Computed values

r2SCAN meta-GGA predicts that tetragonal lithium copper tantalum telluride (LiCu2TaTe4) in P-42m has a high-frequency dielectric constant of 6.58, a lowest optical phonon frequency at Γ of 59 cm^-1, a highest Γ-point phonon frequency including LO–TO splitting of 375 cm^-1 and an inverse effective dielectric constant (1/ε∞ − 1/ε_0) of 0.0124.
r2SCAN meta-GGA predicts that orthorhombic cesium tin antimonide (Cs2SnSb2) in Ibam has a high-frequency dielectric constant of 6.47.
r2SCAN meta-GGA gives NbOBr3 in P-421m a high-frequency dielectric constant of 4.63.
r2SCAN meta-GGA gives tetragonal ScRbOF2 in P4/mmm a high-frequency dielectric constant of 2.99, a lowest optical phonon frequency of 131 cm^-1, a highest Γ-point phonon frequency including LO–TO splitting of 760 cm^-1, a greatest of the three principal refractive indices of 1.93 and a maximum principal-axis Born charge Z* for Sc of 6.05 e.
r2SCAN meta-GGA gives monoclinic CaB2O4 in C2 a high-frequency dielectric constant of 2.76.
r2SCAN meta-GGA predicts that monoclinic sodium molybdenum nitride (Na3MoN3) in Cc has a high-frequency dielectric constant of 4.60, a lowest optical phonon frequency of 57 cm^-1, a highest Γ-point phonon frequency including LO–TO splitting of 954 cm^-1 and a negative-permittivity bandwidth in the 770–1250 cm⁻¹ range of 47 cm^-1.
r2SCAN meta-GGA gives monoclinic CdSbSe2I in C2/m a high-frequency dielectric constant of 9.11, a lowest optical phonon frequency at Γ of 29 cm^-1, a highest Γ-point phonon frequency including LO–TO splitting of 225 cm^-1 and a mean polar phonon frequency of 42 cm^-1.
r2SCAN meta-GGA predicts that HgSn2Br6 in C2/m has a high-frequency dielectric constant of 5.76.
r2SCAN meta-GGA predicts that tetragonal barium magnesium antimonide (BaMg2Sb2) in I4/mmm has a high-frequency dielectric constant of 10.12, a lowest optical phonon frequency at Γ of 50 cm^-1, a highest Γ-point phonon frequency including LO–TO splitting of 274 cm^-1 and a mean polar phonon frequency of 58 cm^-1.
r2SCAN meta-GGA predicts that cubic rubidium chloride (RbCl) in Pm-3m has a high-frequency dielectric constant of 2.58. In the lab, RbCl (Fm-3m) shows an electronic permittivity of 2.18 (298 K).
r2SCAN meta-GGA predicts that triclinic BiPSeS3 in P-1 has a high-frequency dielectric constant of 6.88.
r2SCAN meta-GGA gives orthorhombic BiRbB2O6 in Ama2 a high-frequency dielectric constant of 3.51, a lowest optical phonon frequency at Γ of 40 cm^-1 and a highest Γ-point phonon frequency including LO–TO splitting of 1428 cm^-1.